DFT results

[r²SCAN] amorphous form of Ga₂O₃, Ga atom (with a share of the trapped electrons; neighbours O at 1.89, 1.95 and 2.00 Å; nearest metal Ga at 2.48 Å; 1.83 Å from the defect) at an O vacancy holding one H (charge -1; as H on metal; the missing O was bonded to 3 Ga; nearest metals Ga at 1.5 Å, Ga at 1.8 Å, Ga at 2.2 Å, Ga at 3.3 Å and Ga at 3.4 Å) (remark: a learned potential made the glass; metals trap two of the electrons): gain ΔN_s in sphere-integrated s-state occupation, referenced to the same atom in the defect-free system = 0.15
[r2SCAN+rVV10] (101) surface of α-cristobalite SiO₂ with 4.9 Q³ silanols/nm², band of the C-C stretch of CH2 bonded to C and Si (mixed with the C-C stretch of CH3 bonded to C; one mode per cell) at the reacting site after the step O-H* + Si(nPr)(OMe)3 → O-Si(nPr)(OMe)2* + MeOH, computational cell 1.6 nm² in area (remark: the product may have lower forms): average bond length for the stretching mode = 1.538 Å, bond-projected interatomic force constant in Cartesian coordinates = 16.3 eV/Å², relative weight of the specified vibration in the band = 27 %
[r²SCAN] amorphous In-Zn-O with In:Zn = 1:2, O atom (bonded to 2 In and 2 Zn; 2.76 Å from the defect) at an O vacancy (charge +2; the missing O was bonded to 2 In and 2 Zn; nearest metals Zn at 2.2 Å, Zn at 2.7 Å, In at 2.8 Å, In at 3.0 Å and Zn at 3.1 Å) (remark: such values missed their lab check; a learned potential made the glass): ¹⁷O quadrupolar coupling constant C_Q = -1.69 MHz, EFG asymmetry parameter η = 0.48
[HSE06 on r2SCAN geometries] amorphous Ga-Zn-O with Ga:Zn = 2:1, Ga atom (bonded to 5 O at 1.89 to 2.00 Å), pristine structure from quench run 8 (remark: such values missed their lab check; a learned potential made the glass): gallium-71 quadrupolar coupling C_Q = 16.9 MHz
[rev-vdW-DF2] ZrO₂(001) (monoclinic, clean surface), ordered monolayer of the carboxylic acid C13H26O2 (R-COOH → RCOO* + H*, R = dodecyl, H* on a surface anion), molecules packed at 2.48 per nm², 2 to a cell (remark: includes a rearrangement of the surface): number of gauche defects in the chains = 0 per cell, average number of bonds to the surface = 3 per molecule, average distance from the adsorbate's O to the surface Zr atoms it is bonded to = 2.34 Å
[r2SCAN molecular dynamics] hydroxylated α-Al2O3(0001), with 15.3 bridging OH per nm², one impact of a neutral 50 eV Ar atom, incident along the normal, on a line that passes 1.44 Å from H 0.8 Å above the top and 0.95 Å from O at the top, slab at 0 K (remark: the total energy wasn't well conserved; one trajectory, not a mean): final kinetic energy of the remaining atoms after 432 fs = 8.13 eV, potential energy change at the end of the simulation (432 fs) = 12.33 eV, total energy absorbed by the damping that represents the bulk at the final time of 432 fs = 28.46 eV
[RPBE ΔSCF on r2SCAN+rVV10 geometries] clean (110) surface of molybdenum, C atom (bonded to H, N and C, and to Mo of the surface; one of 2 alike) of intact adsorbed imidazole, surface coverage 0.89 nm⁻² (remark: not checked against measurements): core-level C 1s binding-energy shift (relative to C bonded to H, C and N in gaseous imidazole, a mean over 2 such atoms, after adding the adsorbate-free surface's work function) = -1.83 eV
[r2SCAN on r2SCAN+rVV10 geometries] germanium (100) surface (2×1) whose dimers each carry one hydrogen atom and one SH group, with all the groups on the same side of the row, adsorbed product of the step S-H* + TiCl4 → S-TiCl3* + HCl, surface coverage 0.78 nm⁻² (remark: the product may have lower forms): ΔE_vac relative to the adsorbate-free surface = 0.16 eV
[harmonic transition-state theory on r2SCAN+rVV10//rev-vdW-DF2] the reaction BH2OC(CH3)(CHC(CH3)(O))* → BHOC(CH3)(CHC(CH3)(O))* + H* on Rh(100) (remark: the same calculation in rev-vdW-DF2 missed its lab check on barriers; a lower, chelated state may have been missed): log10 k_fwd (s⁻¹) at 200 °C = 11.3, log10 k_fwd (s⁻¹) at 300 °C = 11.6, log10 k_fwd (s⁻¹) at 400 °C = 11.8
[r2SCAN+rVV10] amorphous HfSiO₄ network, reaction Hf-O + CH3OH → Hf-OCH3 + H-O of one molecule with one Hf-O bond, representative Hf–O bond of 2.19 Å, attacked Hf 7-coordinated by O, leaving O bonded to 1 Si and 2 Hf at 87° and 136° to the bond, reactant complex with the molecule alongside (remark: a learned potential made the glass; other bonds change too): Bader atomic charge Q of the attacked hafnium centre = 2.65 e, Bader charge of the leaving oxygen = -1.52 e, partial charge (Bader) on the molecule's O = -1.24 e, Bader charge on the transferred H atom = 0.66 e
[DD-PBE0 on HSE06 geometries] wurtzite GaN, Al-F pair (Al_Ga–F_N), charge +1, spin 1/2, about Cs symmetry, nucleus: N with 4 Ga at 1.94 to 1.95 Å, 1.94 Å from the atom with the most spin, mean of 2 alike (remark: this charge is never the stable one; the sign means little, as η is near 1): C_Q(¹⁴N) = 0.20 MHz
[r2SCAN ΔSCF] amorphous In2O3, In atom (with a share of the trapped electrons; neighbours O at 2.16, 2.18, 2.21, 2.32 and 2.43 Å; nearest metal In at 2.83 Å; 2.75 Å from the defect) at interstitial H (charge -1; as a hydroxyl; nearest metals In at 2.5 Å, In at 2.6 Å, In at 2.8 Å, In at 2.8 Å and In at 3.0 Å) (remark: not checked against measurements; a learned potential made the glass; it may ionize in a larger cell; metals trap two of the electrons, and in HSE06 such forms are almost never as stable as charge +1; includes a lasting rearrangement of the glass; without the cell's charged background, about 0.2 eV higher per unit of positive charge): In 3d binding energy relative to the average for indium in the defect-free film = -0.08 eV
[r2SCAN on HSE06 geometries] ordered Hf₀.₅Zr₀.₅O₂ (space group Pc), W-O pair (W_Hf–Oᵢ), polar orthorhombic phase, Hf and Zr in alternate (001) planes, charge -2, spin 1, about C1 symmetry, nucleus: Hf with 7 O at 2.05 to 2.24 Å, 3.5 Å from the atom with the most spin (remark: hardly checked against measurements for such a metal; the isotropic part lacks core polarization): isotropic hyperfine coupling constant of ¹⁷⁷Hf = 11.0 MHz, ¹⁷⁷Hf anisotropic hyperfine parameter b (A∥ = a + 2b) = 0.39 MHz
[HSE] anatase (TiO₂), Mg-N pair (Mg_Ti–N_O), charge 0, spin 1/2, about Cs symmetry, nucleus: O with 3 Ti at 1.91 to 1.99 Å, 2.69 Å from the atom with the most spin, mean of 2 alike: smallest-magnitude principal value of the ¹⁷O hyperfine tensor = -1.77 MHz, principal component of A(¹⁷O) with the second-largest magnitude = -2.33 MHz, principal component of A(¹⁷O) with the largest absolute value = -10.4 MHz, core spin-polarisation contribution to A_iso(¹⁷O) = 2.09 MHz
[r2SCAN+rVV10] free-standing (001) slab of polar orthorhombic (Pca21) ZrO₂ with 6 cation layers, c-axis polarization, 1×2 cell (53 Å²) containing 1 O vacancy and 2 Dy in place of Zr, the dopants in the outermost cation plane on the P+ side, with 2 OH⁻ adsorbed on P+ and 2 H⁺ on P− (remark: not checked against measurements; includes a lasting rearrangement of the host; sensitive to the arrangement of H; the k-mesh can miss a band edge; 4f levels left out): ionization energy at the positive polar face = 6.69 eV, IP (P⁻ surface) = 5.52 eV, EA of the positively polarized surface = 2.87 eV, electron affinity (negative polarization face) = 1.70 eV, calculated band gap (counting any surface states) = 3.82 eV
[r²SCAN] amorphous InGaZnO_x (In/Ga/Zn molar ratio 5/1/6), O atom (bonded to 1 In and 3 Zn; 3.09 Å from the defect) at interstitial H (charge -1; as a hydroxyl; nearest metals Zn at 2.3 Å, In at 2.5 Å, Ga at 2.8 Å, In at 3.0 Å and Zn at 3.2 Å) (remark: such values missed their lab check; a learned potential made the glass; it may ionize in a larger cell; metals trap two of the electrons, and in HSE06 such forms are almost never as stable as charge +1; includes a lasting rearrangement of the glass): ¹⁷O quadrupolar coupling constant C_Q = 2.52 MHz, EFG asymmetry parameter η = 0.69
[B2GP-PLYP-D3(BJ)//ωB97X-D3(BJ)] gas-phase ion-pair formation e⁻ + Hf(NMe2)3(O2CH) → Hf(NMe2)3⁺ + O2CH⁻ + e⁻ (remark: not checked against measurements): thermochemical onset at 0 K = 7.72 eV
[r2SCAN on r2SCAN+rVV10 geometries] SiOₓ (amorphous, x = 1.75, cell formula Si₄₀O₇₀), reaction Si-O + H2 → Si-H + H-O of one molecule with one Si-O bond, for a single 1.65 Å bond selected for its low transition-state energy, attacked Si coordinated by 2 O and 2 Si, leaving O by 2 Si, Si–O–Si angle 146° (remark: the same calculation in r2SCAN+rVV10 missed its lab check on reaction energies; the glass is a bond-switching model): E(product) − E(empty glass) − E(free molecule) = 1.27 eV
[r2SCAN-D4/SMD//B3LYP-D4 with no outer waters and a literature proton hydration energy] solution-phase equilibrium [Pb(C₂HO₄)(H₂O)₂]⁺ ⇄ [Pb(C₂O₄)(H₂O)₂] + H⁺ (solvent: water), ligand, in any protonation state: oxalate (remark: the same calculation in ωB97M-V/SMD missed its lab check; the method's mean absolute error on like measurements is 4.0 log units): pKa value at 25 °C = -0.9
[rev-vdW-DF2] W_Se in free-standing monolayer 2H-MoSe₂: stable charge state at midgap Fermi level = 0.00 e
[rev-vdW-DF2] Al(iPr-amd)(C2H5)2 adsorbed on Al/Cu-terminated θ-CuAl2(101), iPr-amd: N,N'-diisopropylacetamidinate: nearest surface Cu distance from adsorbate Al = 2.50 Å, shortest Al_ads–Al_surf distance = 3.00 Å, nearest surface Al distance from adsorbate C = 2.51 Å, nearest surface Al distance from adsorbate N = 2.01 Å, d_max(Al-C) within the adsorbate = 2.01 Å, length of the longest C-C bond within the adsorbed species = 1.53 Å
[r²SCAN] monoclinic HfO₂ (space group P2₁/c), Ca-vacancy pair (Ca_Hf–V_O), charge state 0, at the O site coordinated by 3 Hf at 2.04–2.14 Å: 2-atom average QTAIM charge for the higher-valued of 2 kinds of O site 3.1 Å from the defect centre = -1.31 e, net Bader charge of one hafnium atom located 3.2 Å from the centre of the defect = 2.60 e, mean Bader charge per atom for 2 O atoms lying 3.2 Å from the defect center = -1.35 e, net Bader charge of one oxygen atom located 3.3 Å from the centre of the defect = -1.36 e, net Bader charge of one hafnium atom located 3.7 Å from the centre of the defect = 2.65 e, net Bader charge of one oxygen atom located 4.1 Å from the centre of the defect = -1.36 e
[r²SCAN] GaN (P63mc) at a doping level of 2.7×10²¹ cm⁻³ (6.25% substitution of Ga by B), neutral dopants on a regular lattice, r2SCAN cell of the dopant-free crystal, SOC off (remark: the same calculation in HSE06 missed its lab check): calculated E_g(doped) − E_g(undoped), taken between host-like band edges = -0.142 eV
[transition-state theory on HSE06-D3(BJ)//r2SCAN+rVV10 with a ωB97M-V cluster correction] β-Si3N4(0001) with 6.0 F and 6.0 NH per nm², etch step (*N)2(*NH)SiF + CF4(g) → (*N)2SiF2 + *NH(CF3) (CF4 breaking the Si-N back bond (to *NH)), 1.50 nm² cell (remark: r2SCAN+rVV10 missed its lab check on barriers; a structure isn't fully relaxed): log10 reaction rate (s⁻¹ per free site, from gas, 1 Torr, 25 °C) = -80.7, log10 reaction rate (s⁻¹ per free site, from gas, 1 Torr, 250 °C) = -45.4, log10 reaction rate (s⁻¹ per free site, from gas, 1 Torr, 600 °C) = -26.4, log10 of the rate constant in s⁻¹ for reaction from the adsorbed state at 25 °C = -73.1, log10 of the rate constant in s⁻¹ for reaction from the adsorbed state at 250 °C = -36.9